DFT results

compound	space group	case	method	remark	result
MgZn7Se8	F-43m	F on Se's site, an ordered alloy, on the 16e site with 3 Zn + 1 Mg neighbours at a mean 2.47 Å, in the growth that favours it most, with chemical potentials relative to the elements of -5.14 eV for F and -1.7 eV for Se	r2SCAN with HSE06 band edges	not checked against measurements	defect formation energy ΔH_D,q (q = +1, E_F = E_V) 0.37 eV; defect formation energy ΔH_D,q (q = -1, E_F = E_V) 4.52 eV; formation energy (E_F = E_g/2) 1.62 eV
ordered Ga0.25Al0.75P	P-43m, no. 215	palladium substituting for gallium (Pd_Ga), ordered alloy, at the chemical-potential limit that minimizes the defect formation energy, μ_Pd = -0.74 eV and μ_Ga = -0.68 eV referenced to the elements	r2SCAN with HSE06 band edges	an unsure finite-size correction; not checked against measurements	defect formation energy ΔH_D,q (q = -3, E_F = E_V) 7.99 eV
YAG (Y3Al5O12)	-	silver substituting for yttrium (Ag_Y), optimal growth conditions for doping, Ag at 0 eV and Y at -8.43 eV on a chemical-potential scale where the pure elements are 0	r2SCAN with HSE06 band edges	not checked against measurements	defect formation energy ΔH_D,q (q = +2, E_F = E_V) 1.26 eV; defect formation energy ΔH_D,q (q = +1, E_F = E_V) 1.85 eV; defect formation energy ΔH_D,q (q = 0, E_F = E_V) 2.88 eV; defect formation energy ΔH_D,q (q = -1, E_F = E_V) 4.75 eV; defect formation energy ΔH_D,q (q = -2, E_F = E_V) 7.84 eV; formation energy (E_F = E_g/2) 1.59 eV
ordered In0.125Al0.875N	Cm, no. 8	selenium substituting for nitrogen (Se_N), ordered alloy, substitution at a 2a site surrounded by 4 aluminum atoms on average 1.94 Å away, with selenium and nitrogen chemical potentials of -1.36 and -0.2 eV referenced to the pure elements	r2SCAN with HSE06 band edges	not converged with the cell's size; not checked against measurements	defect formation energy ΔH_D,q (q = +1, E_F = E_V) 0.95 eV; defect formation energy ΔH_D,q (q = -1, E_F = E_V) 10.67 eV; formation energy (E_F = E_g/2) 3.22 eV
1T-HfS2	-	potassium substituting for hafnium (K_Hf), optimal growth conditions for doping, K at -2.61 eV and Hf at -5.1 eV on a chemical-potential scale where the pure elements are 0	r2SCAN+rVV10 with HSE06 band edges	not checked against measurements	defect formation energy ΔH_D,q (q = +1, E_F = E_V) 3.32 eV; defect formation energy ΔH_D,q (q = -1, E_F = E_V) 4.52 eV
B-Nb2O5	C2/c	interstitial F, in the growth that favours it most, with chemical potentials relative to the elements of -2.84 eV for F	r2SCAN with HSE06 band edges	a lower state may be missing; not checked against measurements	defect formation energy ΔH_D,q (q = 0, E_F = E_V) 3.33 eV; defect formation energy ΔH_D,q (q = -1, E_F = E_V) 4.79 eV
InAl3P4	P-43m	Er on Al's site, an ordered alloy, in the growth that favours it most, with chemical potentials relative to the elements of -2.9 eV for Er and -0.74 eV for Al	r2SCAN with HSE06 band edges	the guest's 4f shell is frozen; not checked against measurements	defect formation energy ΔH_D,q (q = 0, E_F = E_V) 1.86 eV; formation energy (E_F = E_g/2) 1.86 eV
ordered Ga0.875Al0.125As	F-43m, no. 216	niobium substituting for gallium (Nb_Ga), ordered alloy structure, 4a position with 4 bonds to As averaging 2.46 Å in the host, growth conditions minimizing the defect formation energy, μ − μ(element) = -1.35 eV for Nb and -0.67 eV for Ga	r2SCAN with HSE06 band edges	the defect may not keep this charge in a larger cell; not checked against measurements	defect formation energy ΔH_D,q (q = -1, E_F = E_V) 4.22 eV
ordered GeSe0.75S0.25	P-1, no. 2	nitrogen interstitial (N_i), ordered alloy, at the chemical-potential limit that minimizes the defect formation energy, μ_N = -1.03 eV referenced to the element	r2SCAN+rVV10 with HSE06 band edges	a lower state may be missing; not checked against measurements	defect formation energy ΔH_D,q (q = -1, E_F = E_V) 3.46 eV; defect formation energy ΔH_D,q (q = -3, E_F = E_V) 5.86 eV; formation energy (E_F = E_g/2) 2.73 eV
ordered AlSb0.75As0.25	P-43m, no. 215	carbon substituting for antimony (C_Sb), ordered alloy, at the chemical-potential limit that minimizes the defect formation energy, μ_C = 0 eV and μ_Sb = -0.09 eV referenced to the elements	r2SCAN+rVV10 with HSE06 band edges	not checked against measurements	defect formation energy ΔH_D,q (q = -1, E_F = E_V) 2.20 eV; formation energy (E_F = E_g/2) 1.49 eV
ordered Mg0.25Zn0.75Se	P-43m, no. 215	tungsten interstitial (W_i), ordered alloy, at the chemical-potential limit that minimizes the defect formation energy, μ_W = 0 eV referenced to the element	r2SCAN with HSE06 band edges	a lower state may be missing; the defect may not keep this charge in a larger cell; not checked against measurements	defect formation energy ΔH_D,q (q = -2, E_F = E_V) 11.73 eV
ZnTe	F-43m	interstitial Mn, in the growth that favours it most, with chemical potentials relative to the elements of -0.28 eV for Mn	r2SCAN+rVV10 with HSE06 band edges	a lower state may be missing; not checked against measurements	defect formation energy ΔH_D,q (q = +2, E_F = E_V) -0.12 eV; defect formation energy ΔH_D,q (q = -1, E_F = E_V) 4.73 eV; defect formation energy ΔH_D,q (q = -2, E_F = E_V) 7.40 eV
YAl3N4	Cm	Sr on Al's site, an ordered alloy, on the 2a site with 4 N neighbours at a mean 1.96 Å, in the growth that favours it most, with chemical potentials relative to the elements of -0.75 eV for Sr and -2.23 eV for Al	r2SCAN with HSE06 band edges + a polaron self-interaction correction	a lower state may be missing; the host itself is unstable; the chemical potentials are unsure; not converged with the cell's size; not checked against measurements	defect formation energy ΔH_D,q (q = 0, E_F = E_V) 1.84 eV
Aurivillius-phase SrBi2Ta2O9	Cmc2_1, no. 36	chromium interstitial (Cr_i), atoms exchanged with reservoirs of the pure elements	HSE06 hybrid DFT	a lower state may be missing; an unsure finite-size correction; a hybrid suits this metal reservoir poorly; not checked against measurements	defect formation energy ΔH_D,q (q = +6, E_F = E_V) -11.90 eV
LiNbO3-type LiTaO3	-	phosphorus substituting for tantalum (P_Ta), optimal growth conditions for doping, P at -0.16 eV and Ta at -1.93 eV on a chemical-potential scale where the pure elements are 0	r2SCAN with HSE06 band edges	not checked against measurements	defect formation energy ΔH_D,q (q = +4, E_F = E_V) -3.43 eV; defect formation energy ΔH_D,q (q = +3, E_F = E_V) -1.67 eV; defect formation energy ΔH_D,q (q = +2, E_F = E_V) -0.27 eV; defect formation energy ΔH_D,q (q = +1, E_F = E_V) 1.63 eV; defect formation energy ΔH_D,q (q = 0, E_F = E_V) 3.20 eV; defect formation energy ΔH_D,q (q = -1, E_F = E_V) 7.60 eV
luzonite Ga0.75Al0.25As	-	iodine substituting for arsenic (I_As), ordered alloy, at the chemical-potential limit that minimizes the defect formation energy, μ_I = -1.06 eV and μ_As = -0.9 eV referenced to the elements	r2SCAN with HSE06 band edges	not checked against measurements	defect formation energy ΔH_D,q (q = +2, E_F = E_V) 0.41 eV; defect formation energy ΔH_D,q (q = 0, E_F = E_V) 3.18 eV; formation energy (E_F = E_g/2) 2.09 eV
Si2CN4	Aea2, no. 41	gadolinium substituting for carbon (Gd_C), Δμ_Gd = -4.99 eV, Δμ_C = 0 eV, relative to the elemental phases	r2SCAN with HSE06 band edges	the host itself is unstable; the chemical potentials are unsure; not converged with the cell's size; an unsure finite-size correction; the guest's 4f shell is frozen; not checked against measurements	defect formation energy ΔH_D,q (q = +3, E_F = E_V) 1.04 eV
ordered Ga0.5Al0.5Sb	P-4m2, no. 115	erbium substituting for aluminum (Er_Al), ordered alloy, at the chemical-potential limit that minimizes the defect formation energy, μ_Er = -2.23 eV and μ_Al = -0.06 eV referenced to the elements	r2SCAN+rVV10 with HSE06 band edges	the defect may not keep this charge in a larger cell; the guest's 4f shell is frozen; not checked against measurements	defect formation energy ΔH_D,q (q = -1, E_F = E_V) 3.88 eV
ceria (CeO2)	Fm-3m, no. 225	cadmium substituting for cerium (Cd_Ce), optimal growth conditions for doping, Cd at -1.42 eV and Ce at -8.97 eV on a chemical-potential scale where the pure elements are 0	r2SCAN with HSE06 band edges	not checked against measurements	defect formation energy ΔH_D,q (q = +3, E_F = E_V) 1.53 eV; defect formation energy ΔH_D,q (q = +1, E_F = E_V) 2.43 eV; defect formation energy ΔH_D,q (q = 0, E_F = E_V) 3.55 eV; defect formation energy ΔH_D,q (q = -1, E_F = E_V) 4.92 eV; defect formation energy ΔH_D,q (q = -2, E_F = E_V) 5.79 eV; formation energy (E_F = E_g/2) 2.16 eV
ordered Mg0.5Zn0.5O	Pmc2_1, no. 26	ruthenium interstitial (Ru_i), ordered alloy, at the chemical-potential limit that minimizes the defect formation energy, μ_Ru = 0 eV referenced to the element	r2SCAN with HSE06 band edges	a lower state may be missing; not checked against measurements	defect formation energy ΔH_D,q (q = +1, E_F = E_V) 3.18 eV; defect formation energy ΔH_D,q (q = 0, E_F = E_V) 6.26 eV; defect formation energy ΔH_D,q (q = -1, E_F = E_V) 10.64 eV
c-In2O3	-	copper interstitial (Cu_i), dopant-favourable growth limit, μ_Cu − μ_Cu(elemental) = 0 eV	r2SCAN with HSE06 band edges	a lower state may be missing; an unsure finite-size correction; not checked against measurements	defect formation energy ΔH_D,q (q = +3, E_F = E_V) -2.12 eV
rutile GeO2	-	beryllium substituting for germanium (Be_Ge), optimal growth conditions for doping, Be at -4.9 eV and Ge at -3.25 eV on a chemical-potential scale where the pure elements are 0	r2SCAN with HSE06 band edges	not checked against measurements	defect formation energy ΔH_D,q (q = 0, E_F = E_V) 5.45 eV; defect formation energy ΔH_D,q (q = -1, E_F = E_V) 5.54 eV; defect formation energy ΔH_D,q (q = -2, E_F = E_V) 6.97 eV; formation energy (E_F = E_g/2) 3.21 eV
wurtzite GaN	P6_3mc, no. 186	boron substituting for gallium (B_Ga), atoms exchanged with reservoirs of the pure elements	HSE06 hybrid DFT	not checked against measurements	defect formation energy ΔH_D,q (q = +1, E_F = E_V) 0.42 eV
zincblende ZnS	F-43m, no. 216	barium substituting for zinc (Ba_Zn), optimal growth conditions for doping, Ba at -4.76 eV and Zn at -1.85 eV on a chemical-potential scale where the pure elements are 0	r2SCAN with HSE06 band edges	not converged with the cell's size; not checked against measurements	defect formation energy ΔH_D,q (q = +2, E_F = E_V) 2.07 eV; defect formation energy ΔH_D,q (q = +1, E_F = E_V) 2.14 eV; defect formation energy ΔH_D,q (q = 0, E_F = E_V) 2.49 eV; formation energy (E_F = E_g/2) 2.49 eV
ordered Ga0.125Al0.875N	Cm, no. 8	carbon substituting for nitrogen (C_N), ordered alloy, Wyckoff position 2a, neighbors: 3 Al + 1 Ga, mean distance 1.91 Å, optimal growth conditions for incorporation on this site, element-referenced chemical potentials C: 0 eV, N: -1.3 eV	r2SCAN with HSE06 band edges	the defect may not keep this charge in a larger cell; an unsure finite-size correction; not checked against measurements	defect formation energy ΔH_D,q (q = +4, E_F = E_V) 2.70 eV
2H-MoTe2	-	lithium interstitial (Li_i), dopant-favourable growth limit, μ_Li − μ_Li(elemental) = -1.59 eV	r2SCAN+rVV10 with HSE06 band edges	a lower state may be missing; not checked against measurements	defect formation energy ΔH_D,q (q = +1, E_F = E_V) 0.30 eV; defect formation energy ΔH_D,q (q = -1, E_F = E_V) 3.16 eV; formation energy (E_F = E_g/2) 0.89 eV
ordered In0.75Al0.25As	P-43m, no. 215	palladium substituting for indium (Pd_In), ordered alloy, at the chemical-potential limit that minimizes the defect formation energy, μ_Pd = -0.78 eV and μ_In = -0.57 eV referenced to the elements	r2SCAN+rVV10 with HSE06 band edges + a polaron self-interaction correction	not checked against measurements	defect formation energy ΔH_D,q (q = 0, E_F = E_V) 2.13 eV; formation energy (E_F = E_g/2) 2.13 eV
ordered Ga0.75Al0.25P	P-43m, no. 215	nickel interstitial (Ni_i), ordered alloy, at the chemical-potential limit that minimizes the defect formation energy, μ_Ni = -0.47 eV referenced to the element	r2SCAN with HSE06 band edges	a lower state may be missing; an unsure finite-size correction; not checked against measurements	defect formation energy ΔH_D,q (q = +3, E_F = E_V) 2.11 eV
ordered Hf0.5Zr0.5O2	P-1, no. 2	calcium substituting for hafnium (Ca_Hf), ordered alloy, at the chemical-potential limit that minimizes the defect formation energy, μ_Ca = -5.74 eV and μ_Hf = -9.21 eV referenced to the elements	r2SCAN with HSE06 band edges + a polaron self-interaction correction	not checked against measurements	defect formation energy ΔH_D,q (q = -1, E_F = E_V) 4.52 eV
CaF2	Fm-3m, no. 225	cobalt interstitial (Co_i), dopant-favourable growth limit, μ_Co − μ_Co(elemental) = 0 eV	r2SCAN with HSE06 band edges	a lower state may be missing; an unsure finite-size correction; not checked against measurements	defect formation energy ΔH_D,q (q = +3, E_F = E_V) -7.19 eV; defect formation energy ΔH_D,q (q = +2, E_F = E_V) -6.59 eV; defect formation energy ΔH_D,q (q = -3, E_F = E_V) 32.77 eV; formation energy (E_F = E_g/2) 2.86 eV